Simulation summary

According to DFT (r2SCAN), W2Ru7Pt (P3m1, trigonal) has an E_f of 0.04 eV per atom.

At the DFT (LDA) level, MgBePb2P4 (I-4) (remark: doubtful: it includes the strain energy of another functional's geometry) shows an E_f of -0.03 eV per atom.